compound; functional; base-10 logarithm of the per-site forward rate constant in s⁻¹ at 200 °C and unit coverages; base-10 logarithm of the per-site forward rate constant in s⁻¹ at 300 °C and unit coverages; base-10 logarithm of the per-site forward rate constant in s⁻¹ at 400 °C and unit coverages; log10 of the reverse rate coefficient in s⁻¹ per surface site at 300 °C, for unit coverages of the reacting species
CHCCCH₂CHC* + O* → CHCCCHCHC* + OH* on Rh(211); harmonic transition-state theory on RPBE//rev-vdW-DF2; 0.6; 2.7; 4.3; 1.1